Computed values

When the gas-phase dissociation AlH(NH3) → AlH + NH3 is calculated with ωB97M-V//ωB97X-D3(BJ) (remark: not checked against measurements), the bond cleavage energy at 0 K is 0.48 eV.
When the splitting of a free NbF₂Cl₂ molecule into neutral NbF₂Cl and Cl fragments is calculated with ωB97M-V//ωB97X-D3(BJ) (remark: not checked against measurements), the bond cleavage energy at 0 K is 4.05 eV.